Crystal, Symmetry, System, Functional, Remark, Surface energy [J/m2]
ScHfFe4, P6_3mc, (10-10) slab, DFT-r2SCAN, -, 2.2
Sc3MgCu8, P3m1, (01-11) slab, DFT-r2SCAN, -, 1.6
monoclinic BaCO3, P21/m, (001) surface, DFT-r2SCAN, -, 0.3
Sc4GeS2, Cmcm, (130) slab, DFT-r2SCAN, -, 0.9
BiHgO2Cl, C2/m, (100) surface, r2SCAN+D4, perhaps lowered by a distortion, 0.5
CaCu9In2, P4/mbm, (101) slab, DFT-r2SCAN, -, 1.3
ScSiSb, P4/nmm, (111) slab, DFT-r2SCAN, -, 0.6
ScPdSi, Pnma, (101) slab, DFT-r2SCAN, -, 1.4
Ba17HgSb6(BO3)6, P31m, (0001) slab, DFT-r2SCAN, may be polar, 0.6
Ba13Au14Sb14, P-3, (01-11) surface, DFT-r2SCAN, -, 0.6
MnRhPdGa, I-4m2, (101) slab, DFT-r2SCAN, -, 1.8
Tl2GeO3, C2/c, (100) slab, DFT-r2SCAN, -, 0.2
alpha-Cs2MoO4, Pnma, (010) slab, DFT-r2SCAN, -, 0.2
BaCuP, P63/mmc, (10-13) surface, r2SCAN+rVV10, -, 0.9
Zn4GaAl5Se12, P1, (01-1) slab, DFT-r2SCAN, -, 0.4
Ca7MgZn8O16, P1, (10-1) slab, DFT-r2SCAN, -, 1.1